At the r2SCAN meta-GGA level, the Na2CaSnS4(112) surface [I-4, No. 82] shows a surface energy of 0.49 J/m².
According to r2SCAN meta-GGA, the La3Ni6Al2(211) surface [Im-3m, No. 229] has a work function of 2.58 eV.
According to HSE06 hybrid DFT, Y2VO5 [Pnma, No. 62] has a largest atomic moment of 0.71 μB, a magnetisation of 0.00 T and a lead of parallel spins over the best other order of -7 meV per magnetic atom.
According to r²SCAN+rVV10, Ag4SnSe5 [I4/m, No. 87] has a bulk modulus of 71 GPa.
According to r2SCAN meta-GGA, the (20-1) surface of Sc4SnO [C2/c] has an adsorption energy of whole H2 in r2SCAN of -0.23 eV.
According to r²SCAN+rVV10, La6Cu6O17 [C2/m, No. 12] has a formation energy of -2.28 eV per atom.
At the r2SCAN meta-GGA level, interstitial C in WPd4 [R-3m] shows a binding energy of one added C atom of -0.49 eV, a volume that one added C atom takes up of 7.8 Å³ and a change of the cell's net moment with one C atom added of 0.00 μB.
According to r²SCAN+rVV10, BaCuScS3 [Cmcm, No. 63] has a bulk modulus of 68 GPa.
At the r2SCAN meta-GGA level, Cu2PS4 [I-42m, No. 121] shows a largest atomic moment of 0.20 μB, a magnetisation of 0.07 T, a size of the spin polarisation at Fermi level of 64 % and a lead of parallel spins over the best other order of 8 meV per magnetic atom.
At the r2SCAN meta-GGA level, Ba7Ru4O15Br2 [R-3m, No. 166] shows a density of 5.67 g/cm³, an energy above competing phases of -1 meV/atom, a cohesive energy of 5.27 eV/atom and a states at Fermi level of 0.08 per eV per atom.
At the r2SCAN meta-GGA level, Ca2NiGe2 [C2/m, No. 12] shows a theoretical band gap of 0.00 eV.
At the r2SCAN meta-GGA level, Ba4Ru3O10 [Cmce, No. 64] shows a shear modulus of 49 GPa and a Young's modulus of 127 GPa.